Q: What does harmonic transition-state theory on optB88-vdW//rev-vdW-DF2 give for RuO4(ad) → RuO3(ad) + O(ad) on RuSi(110) (CsCl prototype, Ru/Si-terminated) with CH3 precoverage 7.2 nm⁻² (0.97 nm² cell) (remark: the same calculation in rev-vdW-DF2 missed its lab check on clean surfaces' barriers; the surface itself rearranges; no saddle, and the path may rise further; may be too fast, as any rise to the separated fragments isn't counted)?
A: The log10(reaction probability per collision from the gas) at 300 °C, site blocking by the layer ignored is 0.0.

Q: What does PBE0-D3(BJ)/SMD//B3LYP-D4 with no outer waters give for the aqueous conversion of [Co(NO3)3(H2O)3]⁻ (octahedral, quartet, ligand bound by 3 O) to [Co(NO3)3(H2O)2]⁻ (capped trigonal prismatic, quartet, ligand bound by 5 O) (balanced by liquid water; ligand, in any protonation state: nitrate) (remark: not checked against measurements)?
A: The standard Gibbs free energy change at 25 °C is 2.4 kJ/mol.

Task: estimate the r2SCAN+rVV10 result for Hf0.5Zr0.5O2 (polar orthorhombic, No. 29) doped with Sc and P on 3.12% and 3.12% of the cation sites respectively (stress-free, one quasi-random Hf15Zr15ScPO64 cell, uniform polarization reversal with oxygen crossing the cation planes, through Pbcm).
Answer: volume per cation at the transition state 32.76 Å³ and computed bandgap energy (at the transition state) 4.16 eV

Q: What does PBE0-D3(BJ) on r2SCAN+rVV10 geometries give for the reaction P=O + HCl → P(Cl)-OH of one molecule with one P=O bond in BPSG dielectric containing three boron and two phosphorus atoms per 14 silicon atoms (represented by Si28B6P4O75) (at one 1.45 Å bond picked for a low transition state, with the attacked P bonded to 4 O, and the double bond's O to 1 P) (remark: barely checked against measurements; the glass is a bond-switching model; probably about 0.2 eV too low, to judge by coupled cluster on molecules; the highest of 2 saddles)?
A: The barrier height ΔE‡ relative to the infinitely separated molecule and glass is 0.61 eV and the E_a (from the molecule's lowest state next to the bond) is 1.09 eV.

Task: estimate the LC-ωPBE-D3(BJ)/SMD//B3LYP-D4 with no outer waters result for the reaction [Hf(OH)4(H2O)2] + C5H2F6O2 ⇌ [Hf(C5HF6O2)(OH)3(H2O)] + 2 H2O in aqueous solution (ligand, in any protonation state: hexafluoroacetylacetonate) (remark: not checked against measurements, and ωB97M-V/SMD's mean absolute error on binding constants is 9.3 log units).
Answer: log10 equilibrium constant (25 °C) 10.8

Q: What does HSE06 give for C on B's site next to Mg on B's site in BN (space group F-43m) (charge +1, spin 1/2, about Cs symmetry, nucleus: B with 4 N at 1.52 to 1.57 Å, 1.52 Å from the atom with the most spin)?
A: The nuclear quadrupole coupling constant of ¹¹B is 0.40 MHz, the quadrupole asymmetry parameter is 0.31, the integrated spin magnetization in the atom's Voronoi volume is -0.006 electrons, the local s-channel spin population (PAW-sphere projection) is -0.004 electrons and the PAW-sphere p spin population of the atom is -0.008 electrons.

Task: estimate the r2SCAN result for Br bound to a monovacancy in aluminium (Al) (space group Fm-3m) (Br next to 12 Al, including the vacancy's formation, Br taken from HBr with release of H2) (remark: not checked against measurements).
Answer: heat of solution without zero-point correction 2.77 eV and dissolution energy including zero-point vibrational energy 2.76 eV

Task: estimate the r2SCAN result for O on C's site next to interstitial H in 4H-SiC (space group P63mc) (on the hexagonal site of C, net spin 0 μB at charge +3 and 1 μB at charge +2) (remark: one charge is never the lowest (negative U); the pair isn't bound at some charges).
Answer: ΔQ (+3/+2) 4.05 amu^½ Å and largest atom displacement on changing charge state, +3/+2 0.84 angstrom

Q: What does r2SCAN+rVV10 give for a single Ni adatom on Mo(211) (remark: this method missed its lab check on metal adatoms; the slab's magnetism may be an artefact)?
A: The energy of adsorption from the free atom (negative for stable adsorption) is -4.862 eV.

Q: What does RPBE//rev-vdW-DF2 give for bond scission in Mo(NH3)P(PF3)* to give MoP(PF3)* and NH3* on a β-Mo2N(001) slab terminated by Mo and N atoms (remark: this method puts whole depositions too far uphill; the program warned about an electronic state)?
A: The reaction energy for separately adsorbed reactants and products is 0.16 eV.

Task: estimate the ωB97M-V/C-PCM//B3LYP-D4 result for the aqueous cleavage of the Si-Si bond of Si(SiH3)2F-SiH3 (a cluster model of silicon) by acid hydrolysis with H3O⁺ (3 further explicit waters, etchant at 1 mol/L, associative path) (remark: this method missed its lab check; the change with temperature is unreliable; probably too high, as the hydronium must stay beside the bond).
Answer: log10 of the per-bond transition state theory rate in s⁻¹ at 80 °C in 1 M etchant -18.2 and log10 of the per-bond transition state theory rate in s⁻¹ at 160 °C in 1 M etchant -14.5

Q: What does r2SCAN give for a Zn atom (bonded to 4 O; 2.95 Å from the defect) at an O vacancy (charge +2; the missing O was bonded to 2 In and 1 Zn; nearest metals Zn at 2.2 Å, In at 2.6 Å, In at 2.6 Å, Zn at 2.9 Å and In at 3.1 Å) in amorphous In-Ga-Zn-O (In:Ga:Zn = 3:1:2) (remark: not checked against measurements; a learned potential made the glass; without the cell's charged background, about 0.2 eV higher per unit of positive charge; with the core hole its sign may differ)?
A: The initial-state Zn 1s core-level shift (CLS) from the mean Zn binding energy in the defect-free film is 0.33 eV and the initial-state Zn 1s core-level binding energy shift relative to the same atom in the defect-free structure is 0.18 eV.

Q: What does r2SCAN on r2SCAN+rVV10 geometries give for a C atom (bonded to 2 H, N and C) of intact adsorbed HNEtMe on bare (0001)-oriented ruthenium surface (coverage 0.99 per nm²)?
A: The ground-state Bader charge of C is 0.32 e, the C Bader charge (core-hole state, incl. hole charge) is -0.77 e and the adsorbate Bader electron gain in the core-hole state (overstates charge transfer) is 0.42.

Q: What does r2SCAN-D4/SMD//B3LYP-D4 give for the Si-Si bond of the SiGe cluster model SiF3-Si(SiH3)(GeH3)2 undergoing oxidation by HO2⁻ in aqueous solution (3 further explicit waters, etchant at 1 mol/L, an alternative to the lowest path found, multistep oxidation) (remark: this method missed its lab check; rough, as a constrained structure stands in for a saddle)?
A: The Gibbs energy of activation at 25 °C taken as the largest increase from the reactants or any preceding minimum is 38.7 kJ/mol.

Task: estimate the optB86b-vdW result for a PtSSe (Se-Pt-S from the bottom) on SnS2 bilayer sliding from AbC AbC to AbC BcA stacking (sites lettered from the bottom, anions in capitals, strained to a common lattice) (remark: not checked against measurements; sensitive to the choice of valence shells).
Answer: interlayer binding energy (in AbC BcA stacking) 21.45 meV/Å², energy barrier for sliding out of AbC BcA stacking 22.53 meV per unit cell, sliding barrier per area (out of AbC BcA stacking) 1.956 meV/Å², sliding barrier out of AbC AbC stacking 18.65 meV per unit cell and peak interlayer shear stress (out of AbC BcA stacking) 446 MPa

Task: estimate the r2SCAN result for an added In atom in a-CaMgSi2O6 (charge 0, mean over cells' lowest sites) (remark: this method missed its lab check; a learned potential made the glass).
Answer: shortest interatomic distance from In 2.28 angstrom